Computed values

With r2SCAN meta-GGA, we obtain for the (510) Fe5MnSi4 surface in C2/m, no. 12 a work function of 4.7 eV.
Calculations on ReCr4B3 in I4/mcm, no. 140 with r2SCAN meta-GGA yield a cell volume per atom of 10 Å3/atom.
Calculations on Bi2ZnTe2S2 in R-3m with r2SCAN+rVV10 yield a calculated energy band gap of 1.1 eV.
Calculations on Bi2SnPt2Rh in P-3m1, no. 164 with r2SCAN+rVV10 yield a calculated density of 13.43 g/cm^3, an energy relative to the most stable decomposition products of 33 meV atom⁻¹, an E_coh of 4.77 eV/atom and a DOS(EF) of 0.47 per eV per atom.